First-principles data

According to DFT-PBEsol, Ni4GeSi7 [P-43m] has a cell volume per atom of 13.3 A^3/atom.
At the DFT (r2SCAN) level, SrHf15O31 [P1] shows a cell volume per atom of 12.0 A^3/atom.
At the DFT (r2SCAN) level, Ti20SbS36 [P-3m1] shows a cell volume per atom of 19.8 A^3/atom.
According to DFT (r2SCAN), Ni2SiP [Pbca] has a cell volume per atom of 12.3 A^3/atom.